Simulation summary

the gas-phase abstraction Ru(C2H5)Cp(CO)2 + O → Ru(CH3CH)Cp(CO)2 + OH | ωB97X-D3(BJ) | Hirshfeld charge of Ru in the first product 0.33 e | newly formed O–H bond distance in product 2 0.98 Å | MBO(O–H) for the new bond in the second product 0.99 | Hirshfeld charge at the O center of the second product -0.17 e
amorphous In-Zn oxide (In:Zn = 2:1), O atom (neighbours In at 2.04 Å (which has 4 O), In at 2.10 Å (5 O), In at 2.34 Å (5 O), In at 2.47 Å (6 O); 2.39 Å from the defect) at an O vacancy (charge +2; the missing O was bonded to 3 In and 1 Zn; nearest metals In at 2.3 Å, In at 2.3 Å, In at 2.6 Å, Zn at 2.7 Å and In at 3.3 Å) | HSE06 ΔSCF on r2SCAN geometries (remark: not checked against measurements; a learned potential made the glass; includes a lasting rearrangement of the glass; without the cell's charged background, about 0.2 eV higher per unit of positive charge) | E_B(O 1s) − ⟨E_B(O 1s, defect-free film)⟩ 0.42 eV
bare Al(111) slab, Al atom (in C2H6Al; bonded to 2 C, and to 2 Al of the surface) of the adsorbed product of the step AlHMe2 → AlMe2* + H*, coverage = 0.91/nm2 | RPBE ΔSCF on r2SCAN+rVV10 geometries (remark: not checked against measurements; the product may have lower forms) | core-level Al 2p3/2 binding-energy shift (relative to Al bonded to H and 2 C in gaseous AlHMe2, after adding the adsorbate-free surface's work function) -3.40 eV
clean m-HfO₂(1̄11), surface Hf atom (bonded to 6 O, and to C of the adsorbate; 1.3 Å below the adsorbate-free surface's top heavy atom; one of 3 alike) beside intact adsorbed MgCp2, coverage = 0.76/nm2 | r2SCAN ΔSCF on r2SCAN+rVV10 geometries (remark: its lab check passed, but had no case like this; partly dissociated, with a bond stretched by over 18%; its calibration, in a metal, may not carry over; less sure for a transition metal in a compound) | binding energy E_b of the hafnium 4f7/2 level with respect to the vacuum level of the surface without adsorbates (calibrated to one measured line) 21.66 eV
bare Cu(111), surface Cu atom (bonded to 9 Cu, and to N of the adsorbate; 0.1 Å above the adsorbate-free surface's top heavy atom; one of 2 alike) beside the adsorbed product of the step NH3 → NH2* + H* (NH3 dissociates at a bond to H), coverage 1.14 per nm² | r2SCAN ΔSCF on r2SCAN+rVV10 geometries (remark: the product may have lower forms) | Cu 2p3/2 binding energy (referenced to the Fermi level, calibrated to one measured line) 932.48 eV | Cu 2p3/2 core-level shift with respect to the substrate line -0.32 eV | initial-state component of the Cu 2p3/2 binding energy shift with respect to the substrate line -0.14 eV | Cu 2p3/2 final-state shift vs. the substrate line -0.18 eV
a single Ti adatom on Ti(0001) under 3% of biaxial tension | RPBE (remark: not checked against measurements) | lowest-barrier direction's hop activation energy 0.048 eV
ordered Hf₀.₅Zr₀.₅O₂ (Pc, no. 7), N-W pair (N(O)–W(Hf)), polar orthorhombic phase, Hf and Zr in alternate (001) planes, charge -1, spin 1, on the O site with 2 Hf and 2 Zr at a mean 2.19 Å, about C1 symmetry, nucleus: Zr with 7 O at 2.04 to 2.25 Å, 3.44 Å from the atom with the most spin | r2SCAN on HSE06 geometries (remark: not checked against measurements) | e²qQ/h (⁹¹Zr) 18.4 MHz
A-lanthanum oxide, Si-Si pair (Si(La)–Si(La)), ground-state structure at each charge state q | DD-r2SCAN (remark: not checked against measurements) | lowest principal elastic dipole moment at charge 0 (positive sign: defect expands the lattice) -18.1 eV | intermediate eigenvalue of the elastic dipole tensor in charge state 0 (positive for lattice expansion) -14.5 eV | maximum eigenvalue of the elastic dipole tensor P_ij for q = 0 (positive = expansive) 0.6 eV
cubic calcium fluoride, Na-H pair (Na(Ca)–Hᵢ), ground-state structure at each charge state q | r2SCAN (remark: not checked against measurements) | trace of the relaxation volume tensor for q = +1, E_F at the VBM 6.2 Å3 | relaxation volume at charge +1, Fermi level at the bottom of the conduction band 17.0 Å3
Ge(110), with one H on each top Ge atom, etch step (*Ge)(*GeH)2Ge(OH) + H2O(g) + H2O(g) → (*GeH)2Ge(OH)2 + *GeH + H2O(g) (H2O breaking the Ge-Ge back bond, with a second H2O as the proton's relay), 1.36 nm² cell | r2SCAN+rVV10 | final-state length of the newly formed Ge–O bond 1.79 Å | final-state length of the newly formed Ge–H bond 1.55 Å
α-cristobalite SiO2(101) with 4.9 single silanols per nm², C atom (in C7H14HfN3; bonded to 3 H and N; one of 2 alike) of the adsorbed product of the step O-Hf(C5H5)(NMe2)2* + N2H4 → O-Hf(C5H5)(NMe2)(NHNH2)* + HNMe2 (earlier: HfCp(NMe2)3 binds at O-H and loses NMe2 as HNMe2), coverage 0.61 per nm² | HSE06 ΔSCF on r2SCAN+rVV10 geometries (remark: its lab check passed, but had no case like this; the product may have lower forms) | binding energy E_b of the carbon 1s level with respect to the vacuum level of the surface without adsorbates (calibrated to one measured line) 291.17 eV
TS1 of aqueous Si–N scission by HF₂⁻ with NH₄⁺ in the SiN cluster model Si(NHSiH₃)₂(NH₂)–NH₂, 3 further explicit waters, etchant at 1 mol/L, its parts already together, associative path; at this point: Si-F forms | ωB97M-V/SMD//B3LYP-D4 | Si-N Wiberg bond order (bond to the leaving group) 0.55 | intrinsic atomic orbital (IAO) charge on the Si center 1.74 e | IAO charge on the leaving N -0.78 e | WBI(Si–F, forming) 0.17
amorphous InGaZnO₄ surface model (OH coverage = 6.9 nm⁻²), gain peak (mostly the O-H stretch of hydrogen-bonded OH bonded to Ga and In) in the infrared difference spectrum (after less before, reacting groups only, field normal to the surface, 20 cm-1 line width) of the step O-AlCl2* + H2O → O-AlCl(OH)* + HCl (earlier: AlCl3 monomer binds at O-H and loses Cl as HCl), A_cell = 1.2 nm² | r2SCAN+rVV10 (remark: such values missed their lab check in r2SCAN+rVV10; one small patch, and a learned potential made the glass; noisy force constants; the product may have lower forms) | ω_harm 3247 cm-1
amorphous InGaZnO_x (In/Ga/Zn molar ratio 1/3/6), Zn atom (neighbours O at 1.86, 1.89 and 1.93 Å; nearest metal Ga at 2.98 Å; 3.65 Å from the defect) at interstitial H (charge +1; as a hydroxyl; nearest metals Zn at 2.2 Å, Zn at 2.4 Å, Ga at 2.4 Å, In at 2.7 Å and Zn at 2.8 Å) | HSE06 on r2SCAN geometries (remark: such values missed their lab check; a learned potential made the glass) | C_Q(⁶⁷Zn) 53.0 MHz | EFG tensor asymmetry 0.29
layered hexagonal AlN alloyed with Mg and Ti (16.7% and 16.7% of the cation sublattice, respectively), flat layers imposed, ε_xx = ε_yy = -1% referred to the wurtzite phase's (0001) plane, one SQS realization, Al₃₂Mg₈Ti₈N₄₈ | r2SCAN+rVV10 | average AIM (Bader) charge of Al 2.52 e | average AIM (Bader) charge of Mg 1.70 e | average AIM (Bader) charge of Ti 2.03 e | average AIM (Bader) charge of N -2.30 e
Ta₄N₅ (I4/m, no. 87), Nb dopant on a Ta site, rich limits from the elemental reference phases or the onset of spontaneous vacancy formation, neglecting secondary compound phases | r2SCAN (remark: not checked against measurements) | dissolution energy of Nb from bulk Nb (Ta-rich) -0.04 eV | dissolution energy of Nb from bulk Nb (N-rich) -2.00 eV